Simulation summary

Calculations on V3WFe8Ga4 (Pm-3m) with r2SCAN meta-GGA yield a formation energy of -0.12 eV atom⁻¹. Calculations on Li6Mn2ON2S (Pc) with r2SCAN meta-GGA yield a formation energy of -1.09 eV atom⁻¹.